Simulation summary

Q: What does r2SCAN+D4 give for CdBrF in Pmmn?
A: The computed energy band gap is 2.46 eV.

Task: estimate the HSE06 result for RaCaGe in P4/nmm, tetragonal.
Answer: computed smallest direct band-gap energy Eg,dir 0.44 eV

Task: estimate the r2SCAN+rVV10 result for Cs₂KBiCl₆ in Fm-3m, cubic.
Answer: lowest optical phonon frequency -47 cm-1 and phonon ω_max 288 cm-1

Task: estimate the Boltzmann equation in PET-MAD, on a structure that the potential relaxed and DFT didn't result for NaSnP in P6₃mc, hexagonal (temperature: 300).
Answer: relative weight of the Wigner coherence term in κ_lat at 300 K (BTE with an ML interatomic potential) 1 %, four-phonon scattering rate normalized to the total rate for heat-carrying phonons at 300 K (BTE with MLP force constants) 16 % and mean free path above which phonons carry half of the heat at 300 K (Boltzmann transport, machine-learned potential) 27.2 nm